Simulation summary

CoCO₃ (cobalt carbonate) (R3̄c, #167)
functional: r²SCAN+U
mean voltage with Li down to 1.5 V: 2.49 V
capacity for Li down to 1.5 V: 451 mAh/g
change of volume with Li down to 1.5 V: 47 %
share of the capacity that fully reducing Co could supply: 100 %

CaFe3Ti4O12 (Im-3)
functional: r²SCAN+U
mean voltage with Li down to 1.5 V: 2.15 V
capacity for Li down to 1.5 V: 272 mAh/g
change of volume with Li down to 1.5 V: 20 %
share of the capacity that fully reducing Fe could supply: 100 %

Sn2(PO4)Cl (P21)
functional: r²SCAN+rVV10
mean voltage with Li down to 1.5 V: 2.52 V
capacity for Li down to 1.5 V: 291 mAh/g
change of volume with Li down to 1.5 V: 24 %
share of the capacity that fully reducing Sn could supply: 100 %

F₆GePb (R3̄, #148)
functional: r2SCAN meta-GGA
mean voltage with Li down to 1.5 V: 2.76 V
capacity for Li down to 1.5 V: 408 mAh/g
change of volume with Li down to 1.5 V: 26 %